DFT results

We ran scalar-relativistic Hartree-Fock on an isolated pair of neutral Rh and Hg atoms (lowest electronic state found, classical scattering by the repulsive part of the potential, by centre-of-mass energy) (remark: not checked against measurements) and found that its momentum-transfer cross section (at 100 eV) is 5.66 Å², its momentum-transfer cross section (at 300 eV) is 3.61 Å², its momentum-transfer cross section (at 1000 eV) is 2.09 Å² and its momentum-transfer cross section (at 3000 eV) is 1.18 Å².
We ran scalar-relativistic MP2 on an isolated pair of neutral He and Bi atoms (lowest electronic state found, classical scattering by the repulsive part of the potential, by centre-of-mass energy) (remark: not checked against measurements) and found that its momentum-transfer cross section (at 100 eV) is 2.02 Å², its momentum-transfer cross section (at 300 eV) is 1.03 Å², its momentum-transfer cross section (at 1000 eV) is 0.436 Å² and its momentum-transfer cross section (at 3000 eV) is 0.172 Å².